ordered Ge₁.₅Si₁.₅N₄ (C2, No. 5), +2.4% [001] uniaxial strain, lateral dimensions fixed by GLLB-SC → theoretical band gap 4.69 eV